When AgP2 (space group #12) is calculated with r2SCAN, the ωp is 1.08 eV, the RMS Fermi velocity is 3.95 ×10⁵ m/s, the resistivity–mean free path product (ρλ) is 173 ×10⁻¹⁶ Ω m², the minimum unscreened plasma frequency is 0.90 eV, the largest intraband plasma frequency is 1.31 eV and the resistivity scaling figure of merit ρλ for the best axis is 124 ×10⁻¹⁶ Ω m².

When YPd4Ge (space group #51) is calculated with r2SCAN, the ωp is 3.33 eV, the RMS Fermi velocity is 5.02 ×10⁵ m/s, the resistivity–mean free path product (ρλ) is 23.4 ×10⁻¹⁶ Ω m², the minimum unscreened plasma frequency is 2.34 eV, the largest intraband plasma frequency is 3.78 eV and the resistivity scaling figure of merit ρλ for the best axis is 17.4 ×10⁻¹⁶ Ω m².

We ran r2SCAN on Sc5TiIn2 (space group #38) and found that its ωp is 1.82 eV, its RMS Fermi velocity is 2.54 ×10⁵ m/s, its resistivity–mean free path product (ρλ) is 42.3 ×10⁻¹⁶ Ω m², its minimum unscreened plasma frequency is 1.76 eV, its largest intraband plasma frequency is 1.86 eV and its resistivity scaling figure of merit ρλ for the best axis is 40.1 ×10⁻¹⁶ Ω m².

We ran r2SCAN on Sr2YPt4In3 (space group #115) and found that its ωp is 3.74 eV, its RMS Fermi velocity is 5.10 ×10⁵ m/s, its resistivity–mean free path product (ρλ) is 19.2 ×10⁻¹⁶ Ω m², its minimum unscreened plasma frequency is 2.33 eV, its largest intraband plasma frequency is 4.27 eV and its resistivity scaling figure of merit ρλ for the best axis is 15.1 ×10⁻¹⁶ Ω m².

We ran r2SCAN on Sr2AgSn3 (space group #69) and found that its ωp is 1.84 eV, its RMS Fermi velocity is 4.10 ×10⁵ m/s, its resistivity–mean free path product (ρλ) is 62.5 ×10⁻¹⁶ Ω m², its minimum unscreened plasma frequency is 1.36 eV, its largest intraband plasma frequency is 2.24 eV and its resistivity scaling figure of merit ρλ for the best axis is 42.4 ×10⁻¹⁶ Ω m².

We ran r²SCAN+rVV10 on La8Ir3PTe4 (space group #166) and found that its ωp is 2.26 eV, its RMS Fermi velocity is 3.04 ×10⁵ m/s, its resistivity–mean free path product (ρλ) is 31.8 ×10⁻¹⁶ Ω m², its minimum unscreened plasma frequency is 2.03 eV, its largest intraband plasma frequency is 2.65 eV and its resistivity scaling figure of merit ρλ for the best axis is 24.0 ×10⁻¹⁶ Ω m².

When Li3Pu3SnS8 (space group R-3m) is calculated with r2SCAN, the ωp is 0.74 eV, the RMS Fermi velocity is 1.38 ×10⁵ m/s, the resistivity–mean free path product (ρλ) is 245 ×10⁻¹⁶ Ω m², the minimum unscreened plasma frequency is 0.37 eV, the largest intraband plasma frequency is 0.87 eV and the resistivity scaling figure of merit ρλ for the best axis is 184 ×10⁻¹⁶ Ω m².

We ran r2SCAN on MgAg5Zn6 (space group #71) and found that its ωp is 8.04 eV, its RMS Fermi velocity is 12.9 ×10⁵ m/s, its resistivity–mean free path product (ρλ) is 10.2 ×10⁻¹⁶ Ω m², its minimum unscreened plasma frequency is 7.76 eV, its largest intraband plasma frequency is 8.28 eV and its resistivity scaling figure of merit ρλ for the best axis is 9.71 ×10⁻¹⁶ Ω m².

When NiCu5Al6 (space group #65) is calculated with r2SCAN, the ωp is 5.77 eV, the RMS Fermi velocity is 9.00 ×10⁵ m/s, the resistivity–mean free path product (ρλ) is 14.6 ×10⁻¹⁶ Ω m², the minimum unscreened plasma frequency is 5.67 eV, the largest intraband plasma frequency is 5.86 eV and the resistivity scaling figure of merit ρλ for the best axis is 14.2 ×10⁻¹⁶ Ω m².

When SrMgAuGe2 (space group #119) is calculated with r2SCAN, the ωp is 4.55 eV, the RMS Fermi velocity is 8.91 ×10⁵ m/s, the resistivity–mean free path product (ρλ) is 21.6 ×10⁻¹⁶ Ω m², the minimum unscreened plasma frequency is 4.54 eV, the largest intraband plasma frequency is 4.56 eV and the resistivity scaling figure of merit ρλ for the best axis is 21.4 ×10⁻¹⁶ Ω m².

We ran r2SCAN on MgCuAu3 (space group C2/c) and found that its ωp is 7.34 eV, its RMS Fermi velocity is 11.0 ×10⁵ m/s, its resistivity–mean free path product (ρλ) is 10.4 ×10⁻¹⁶ Ω m², its minimum unscreened plasma frequency is 6.86 eV, its largest intraband plasma frequency is 7.84 eV and its resistivity scaling figure of merit ρλ for the best axis is 9.24 ×10⁻¹⁶ Ω m².

When Ag2CrO2 (space group #164) is calculated with r²SCAN+U, the ωp is 3.85 eV, the RMS Fermi velocity is 4.80 ×10⁵ m/s, the resistivity–mean free path product (ρλ) is 22.3 ×10⁻¹⁶ Ω m², the minimum unscreened plasma frequency is 2.17 eV, the largest intraband plasma frequency is 4.45 eV and the resistivity scaling figure of merit ρλ for the best axis is 20.6 ×10⁻¹⁶ Ω m².